First-principles data

[r2SCAN meta-GGA] Ir2O5 (No. 15) (remark: metallic, and in good metals electrons carry most of the heat): bulk over shear modulus = 1.92, longitudinal sound speed = 5.57 km/s, transverse sound speed = 3.09 km/s, mean sound speed = 3.44 km/s, Debye temperature = 466 K, minimum lattice thermal conductivity = 1.4 W/(m K)
[r²SCAN+U] Mg14NiAlO16 (Pmmm): bulk over shear modulus = 1.35, longitudinal sound speed = 9.37 km/s, transverse sound speed = 5.72 km/s, mean sound speed = 6.32 km/s, Debye temperature = 895 K, minimum lattice thermal conductivity = 2.6 W/(m K)
[r²SCAN+rVV10] C9H13NO6S (P21): bulk over shear modulus = 3.02, longitudinal sound speed = 4.46 km/s, transverse sound speed = 2.14 km/s, mean sound speed = 2.40 km/s, Debye temperature = 342 K, minimum lattice thermal conductivity = 1.1 W/(m K)
[r²SCAN+rVV10] NaAg3ZrTe4 (No. 215): bulk over shear modulus = 5.91, longitudinal sound speed = 2.67 km/s, transverse sound speed = 0.99 km/s, mean sound speed = 1.13 km/s, Debye temperature = 106 K, minimum lattice thermal conductivity = 0.26 W/(m K)